Simulation summary

Compound	Symmetry	Method	Birefringence	RI
Rb$_3$ReO$_5$ (rubidium rhenium oxide)	No. 4	r2SCAN0, of the electrons alone, at long wavelengths	0.080	1.569
Ca1 N2 O4 Sr1 Ta2	No. 4	HSE06, of the electrons alone, at long wavelengths	0.053	2.362
Cu$_4$Mo$_5$O$_{17}$ (copper molybdenum oxide)	No. 2	r2SCAN, of the electrons alone, at long wavelengths	0.361	2.982
Cu2 Ge3 O8	No. 12	HSE06, on the structure from r2SCAN+U, of the electrons alone, at long wavelengths	0.141	1.968